compound; space group; theory; result
vacancy-ordered double perovskite Cs2PtI6; -; DFT (r2SCAN); magnetic moment 0.00 μB/atom
LiMgPdAl; No. 216; DFT (PBEsol); "phonon-limited resistivity at 300 K along the best direction 5.47 μΩ cm; ratio of the highest to the lowest resistivity by direction 1.00; phonon-limited resistivity at 77 K by Ziman's formula 0.72 μΩ cm; rise of the phonon-limited resistivity with temperature at 300 K 0.39 % per K; Drude lifetime of the electrons at 300 K 15.7 fs; plasma energy in PBEsol 7.55 eV"